Calculated properties

crystal & symmetry & method & formation energy [eV/atom] \\
\hline
hexagonal AgCu6In & P-6m2 & DFT (PBEsol) & 0.0 \\